| compound | space group | case | method | remark | result |
|---|---|---|---|---|---|
| SnSi3 | P-4m2 | +3% uniaxial strain along [100], other dimensions held | GFN1-xTB (tight binding) | - | energy relative to the unstrained cell 8.012 meV/atom; uniaxial stress, positive in tension 3.546 GPa |
| BaSr2O3 | Cmcm | - | rigid-ion Morse (force field) | - | volume 18.4 Å³/atom |
| Hg1 In4 Sb4 Se1 | R3m | same cell size and shape as HgIn4As4Se | HISS | - | calculated band gap 0.61 eV |
| Ruddlesden-Popper Rb3Cd2Cl7 | - | - | vdW-DF2 | - | calculated smallest direct gap 2.550 eV |
| C3 Ge5 | I-42m | - | GFN1-xTB (tight binding) | - | lowest optical phonon at the zone centre (negative if imaginary) 118.2 cm⁻¹ |
| Ag2 Ni1 O4 Pd1 | P2/m | - | DFT-HSE06 | doubtful | hole mass (harmonic mean over directions) 1.391 m_e |
| Cu4 Mg1 Ta1 | F-43m | - | SevenNet-l3i5 (machine-learned potential) | - | volume 13.8 Å³/atom |
| Al3 B1 P3 Sb1 | Pmm2 | - | HSE03+SOC | - | volume 20.0 Å³/atom |